DFT results

* cubic Y₂O₃, F incorporated on the O sublattice neighboring F incorporated on the O sublattice, in the q = 0 charge state: r²SCAN (remark: such values missed their lab check) initial-state shift in O 1s core-electron binding energy (ΔCEBE) from its perfect-crystal value, for a single atom 5.5 Å from the defect center 0.21 eV
* baddeleyite-type HfO₂, Zr incorporated on the Hf sublattice neighboring F in an interstitial position, in the q = -1 charge state: r²SCAN (remark: such values missed their lab check) initial-state shift in O 1s core-electron binding energy (ΔCEBE) from its perfect-crystal value, for a single atom 1.8 Å from the defect center -0.53 eV, initial-state shift in O 1s core-electron binding energy (ΔCEBE) from its perfect-crystal value, for a single atom 1.9 Å from the defect center -0.28 eV, initial-state shift in O 1s core-electron binding energy (ΔCEBE) from its perfect-crystal value, for a single atom 2.4 Å from the defect center -0.15 eV, initial-state shift in O 1s core-electron binding energy (ΔCEBE) from its perfect-crystal value, for a single atom 2.6 Å from the defect center -0.10 eV, initial-state shift in O 1s core-electron binding energy (ΔCEBE) from its perfect-crystal value, for a single atom 2.9 Å from the defect center -0.24 eV, oxygen 1s initial-state core-level shift (CLS) in binding energy with respect to the pristine crystal, for the one atom with the lower value among 2 inequivalent types 3.0 Å from the center of the defect -0.43 eV